First-principles data

crystal	space group	system	theory	remark	result
magnesium scandium yttrium oxide MgScYO4	Aem2, no. 39	under 6 GPa	r2SCAN meta-GGA	-	effective mass of electrons 1.16 m0
potassium tantalum oxide K3TaO8	I-42m, no. 121	(001) plane strained biaxially by +0.75%	DFT (PBEsol)	-	E_strain 0.527 meV per atom; average of the two in-plane principal stresses (tension taken as positive) 0.707 GPa
sodium gold rhenium oxide NaAuRe2O8	I-4, no. 82	-	DFT (PBEsol)	-	ΔEf -1.42 eV/atom
LuVMo2	P2/m	-	WC	-	density of states within about 0.2 eV of the Fermi energy 1.014 states/eV per atom; average vF 3.652 10⁵ m/s
magnesium aluminum silicide MgAlSi	P4/nmm, no. 129	-	WC	without LO-TO splitting	maximum zone-center phonon frequency (no LO-TO splitting) 358 cm^-1
intermetallic Co6PtNi	P-6m2, no. 187	-	r2SCAN meta-GGA	-	net magnetization 1.49 μB/atom
Ta3AlC2 MAX phase	-	+1% strain applied along the [1-100] axis	PET-MAD-S 1.6 (machine-learned potential)	-	E_strain 0.700 meV per atom; stress along the uniaxial loading direction (positive for tension) 1.881 GPa
low quartz (silicon(IV) oxide)	-	-	DFT (PBEsol)	-	E − E(P41212) 1.49 meV per atom
α-Ga2O3	R-3c	-	DFT-LDA	doubtful: it includes the strain energy of another functional's geometry	E − E(C2/m) 0.76 meV per atom
tin zinc selenide SnZnSe2	P4mm, no. 99	-	rev-vdW-DF2	doubtful: the cell is unstable against strain in DFT	stiffness matrix element C11 36.55 GPa; stiffness matrix element C12 115.0 GPa; stiffness matrix element C13 9.35 GPa; stiffness matrix element C33 28.10 GPa; stiffness matrix element C44 -3.09 GPa
SnGePb6	P-42m	-	PET-OMat-S (machine-learned potential)	without LO-TO splitting	maximum zone-center phonon frequency (no LO-TO splitting) 158 cm^-1
IrPd2Ni5Si8	Pm	-	DFT (PBE)	-	lattice constant a 5.323 Å; unit-cell edge length b 3.402 Å; c 11.73 Å; calculated density 7.218 g cm⁻³; ⟨dNN⟩ 2.335 Å; β (conventional cell) 90.28 deg
Sr2HfNbO6	P4/mmm	-	DFT (PBE)	doubtful: it includes the strain energy of another functional's geometry	ΔEf -3.10 eV/atom
intermetallic FeCo3Pt2	P3m1, no. 156	-	DFT (PBEsol)	-	calculated density 13.87 g cm⁻³; ⟨dNN⟩ 2.502 Å; lattice constant a 2.628 Å; c 24.92 Å; average Pt-site bond length (12 nearest neighbors) 2.695 Å
ordered CdSe0.75Te0.25	P3m1, no. 156	+3% axial strain along [0001] at fixed cross-section	r2SCAN meta-GGA	-	E_strain 6.467 meV per atom; stress along the uniaxial loading direction (positive for tension) 2.248 GPa
ordered FeSe0.5Te0.5	P4mm, no. 99	-	DFT-LDA	-	ΔEf -0.09 eV/atom